{"formula": "VW3MoC4N", "sg": "Cm", "case": "+2.25% uniaxial deformation along [100], cell otherwise fixed", "xc": "MACE-MPA-0 (machine-learned potential)", "strain energy per atom [meV atom⁻¹]": 10.92, "σ_uniaxial (tensile > 0) [GPa]": 15.12}
{"formula": "SnSi4", "sg": "Cm", "case": "biaxially strained by -2.4% in the (001) plane", "xc": "GGA-PBEsol", "strain energy per atom [meV atom⁻¹]": 14.10, "half-trace of the in-plane stress tensor (compression negative) [GPa]": -4.236}